Computed values

| Crystal | Symmetry | Theory | Result |
|---|---|---|---|
| Ti5Ge2As2 | Cmce | r2SCAN | electrons per atom (filled shells, As 4s) 1.6; band centre from the Fermi level (filled shells, As 4s) -11.86 eV; electrons per atom (filled shells, As 4p) 3.9; band centre from the Fermi level (filled shells, As 4p) -3.93 eV |
| EuZnH4 | Pnma | r2SCAN | electrons per atom (filled shells, Eu 5d) 1.6; band centre from the valence band top (filled shells, Eu 5d) -4.73 eV; electrons per atom (filled shells, Eu 4f) 6.9; band centre from the valence band top (filled shells, Eu 4f) -0.20 eV; electrons per atom (filled shells, Zn 3d) 9.9; band centre from the valence band top (filled shells, Zn 3d) -8.23 eV |
| Ba3Eu2Si2N6 | C2/c | r2SCAN | electrons per atom (filled shells, Si 3p) 1.1; band centre from the valence band top (filled shells, Si 3p) -5.21 eV; electrons per atom (filled shells, N 2p) 4.4; band centre from the valence band top (filled shells, N 2p) -3.60 eV |
| HfCrAl | Amm2 | r2SCAN | electrons per atom (filled shells, Hf 5d) 3.0; band centre from the Fermi level (filled shells, Hf 5d) -1.77 eV; electrons per atom (filled shells, Cr 3d) 5.0; band centre from the Fermi level (filled shells, Cr 3d) -1.91 eV; electrons per atom (filled shells, Al 3p) 2.4; band centre from the Fermi level (filled shells, Al 3p) -3.08 eV |
| Y8IrAg2 | C2/m | r2SCAN | electrons per atom (filled shells, Y 4d) 2.1; band centre from the Fermi level (filled shells, Y 4d) -1.40 eV; electrons per atom (filled shells, Ir 5d) 8.0; band centre from the Fermi level (filled shells, Ir 5d) -2.80 eV; electrons per atom (filled shells, Ag 4d) 9.7; band centre from the Fermi level (filled shells, Ag 4d) -5.23 eV |
| SrGaSnH | P3m1 | r2SCAN | electrons per atom (filled shells, Ga 4s) 1.1; band centre from the valence band top (filled shells, Ga 4s) -7.39 eV; electrons per atom (filled shells, Ga 4p) 2.4; band centre from the valence band top (filled shells, Ga 4p) -3.65 eV; electrons per atom (filled shells, Sn 5s) 1.3; band centre from the valence band top (filled shells, Sn 5s) -7.50 eV |
| Pd2Au8In | C2/m | r2SCAN | electrons per atom (filled shells, Pd 4d) 9.5; band centre from the Fermi level (filled shells, Pd 4d) -2.20 eV; electrons per atom (filled shells, Au 5d) 9.7; band centre from the Fermi level (filled shells, Au 5d) -4.45 eV; electrons per atom (filled shells, In 5s) 1.3; band centre from the Fermi level (filled shells, In 5s) -6.45 eV |
| MnCmOTe2 | C2/m | r2SCAN | electrons per atom (filled shells, O 2p) 4.8; band centre from the Fermi level (filled shells, O 2p) -4.56 eV; electrons per atom (filled shells, Te 5s) 1.8; band centre from the Fermi level (filled shells, Te 5s) -11.21 eV; electrons per atom (filled shells, Te 5p) 4.6; band centre from the Fermi level (filled shells, Te 5p) -2.72 eV |
| CaLa2MgFe | P4/mmm | r2SCAN | electrons per atom (filled shells, La 5d) 2.7; band centre from the Fermi level (filled shells, La 5d) -1.39 eV; electrons per atom (filled shells, La 4f) 0.2; band centre from the Fermi level (filled shells, La 4f) -1.02 eV; electrons per atom (filled shells, Fe 3d) 7.0; band centre from the Fermi level (filled shells, Fe 3d) -1.80 eV |
| PtCuAg | P3m1 | r2SCAN | electrons per atom (filled shells, Pt 5d) 9.1; band centre from the Fermi level (filled shells, Pt 5d) -3.23 eV; electrons per atom (filled shells, Cu 3d) 9.8; band centre from the Fermi level (filled shells, Cu 3d) -2.42 eV; electrons per atom (filled shells, Ag 4d) 9.8; band centre from the Fermi level (filled shells, Ag 4d) -4.93 eV |
| La2NBr2F | Ibam | r2SCAN | electrons per atom (filled shells, La 5d) 1.4; band centre from the valence band top (filled shells, La 5d) -2.36 eV; electrons per atom (filled shells, La 4f) 0.2; band centre from the valence band top (filled shells, La 4f) -1.13 eV; electrons per atom (filled shells, N 2p) 3.8; band centre from the valence band top (filled shells, N 2p) -0.60 eV |
| Bi4V2O11 | Cm | r2SCAN | electrons per atom (filled shells, O 2p) 4.9; band centre from the valence band top (filled shells, O 2p) -2.56 eV |
| Ba2LaTaO6 | P21/c | r2SCAN | electrons per atom (filled shells, Ta 5d) 2.4; band centre from the valence band top (filled shells, Ta 5d) -2.96 eV; electrons per atom (filled shells, O 2p) 5.0; band centre from the valence band top (filled shells, O 2p) -1.50 eV |
| KAgYBr6 | C2 | r²SCAN+rVV10 | electrons per atom (filled shells, K 3p) 6.0; band centre from the valence band top (filled shells, K 3p) -12.24 eV; electrons per atom (filled shells, Ag 4d) 9.6; band centre from the valence band top (filled shells, Ag 4d) -3.21 eV; electrons per atom (filled shells, Y 4d) 1.7; electrons per atom (filled shells, Br 4p) 5.5 |
| K2Pa(PO4)2 | P-3 | r2SCAN | electrons per atom (filled shells, P 3p) 1.0; band centre from the valence band top (filled shells, P 3p) -8.08 eV; electrons per atom (filled shells, O 2p) 4.9; band centre from the valence band top (filled shells, O 2p) -5.80 eV |
| La2Ni3ZnP4 | P-4m2 | r2SCAN | electrons per atom (filled shells, La 5d) 2.4; electrons per atom (filled shells, La 4f) 0.3; band centre from the Fermi level (filled shells, La 4f) -2.27 eV; electrons per atom (filled shells, Ni 3d) 8.9; band centre from the Fermi level (filled shells, Ni 3d) -2.42 eV; electrons per atom (filled shells, Zn 3d) 9.9 |
| CaNi3ZnAl | P2/m | r2SCAN | electrons per atom (filled shells, Ni 3d) 9.0; band centre from the Fermi level (filled shells, Ni 3d) -1.79 eV; electrons per atom (filled shells, Zn 3d) 10; band centre from the Fermi level (filled shells, Zn 3d) -7.50 eV; electrons per atom (filled shells, Al 3p) 2.8; band centre from the Fermi level (filled shells, Al 3p) -3.48 eV |
| ScRh2PdB | P4/mmm | r2SCAN | electrons per atom (filled shells, Sc 3d) 1.6; band centre from the Fermi level (filled shells, Sc 3d) -2.86 eV; electrons per atom (filled shells, Rh 4d) 8.4; band centre from the Fermi level (filled shells, Rh 4d) -2.88 eV; electrons per atom (filled shells, Pd 4d) 9.2; band centre from the Fermi level (filled shells, Pd 4d) -4.03 eV |
| CrNiIr6 | P4/mmm | r2SCAN | electrons per atom (filled shells, Cr 3d) 5.0; band centre from the Fermi level (filled shells, Cr 3d) -2.53 eV; electrons per atom (filled shells, Ni 3d) 8.7; band centre from the Fermi level (filled shells, Ni 3d) -2.39 eV; electrons per atom (filled shells, Ir 5d) 7.9; band centre from the Fermi level (filled shells, Ir 5d) -3.71 eV |
| Eu3AuO6 | P-1 | r2SCAN | electrons per atom (filled shells, O 2p) 4.8; band centre from the valence band top (filled shells, O 2p) -2.64 eV |
| NbFe4Co | F-43m | r2SCAN | electrons per atom (filled shells, Nb 4d) 4.4; band centre from the Fermi level (filled shells, Nb 4d) -2.77 eV; electrons per atom (filled shells, Fe 3d) 6.8; band centre from the Fermi level (filled shells, Fe 3d) -2.58 eV; electrons per atom (filled shells, Co 3d) 7.7; band centre from the Fermi level (filled shells, Co 3d) -2.59 eV |
| C8H4Cl12CuN6 | P-1 | r²SCAN+rVV10 | electrons per atom (filled shells, H 1s) 0.5; band centre from the valence band top (filled shells, H 1s) -8.37 eV; electrons per atom (filled shells, Cl 3p) 5.0; band centre from the valence band top (filled shells, Cl 3p) -3.85 eV |
| Sr2ZnBiAs | P21/m | r²SCAN+rVV10 | electrons per atom (filled shells, As 4s) 1.8; band centre from the valence band top (filled shells, As 4s) -10.33 eV; electrons per atom (filled shells, As 4p) 4.9; band centre from the valence band top (filled shells, As 4p) -1.90 eV |
| CaSc2AlO | P4/mmm | r2SCAN | electrons per atom (filled shells, Sc 3d) 1.8; band centre from the Fermi level (filled shells, Sc 3d) -2.01 eV; electrons per atom (filled shells, Al 3p) 3.1; band centre from the Fermi level (filled shells, Al 3p) -1.85 eV; electrons per atom (filled shells, O 2p) 5.1; band centre from the Fermi level (filled shells, O 2p) -6.52 eV |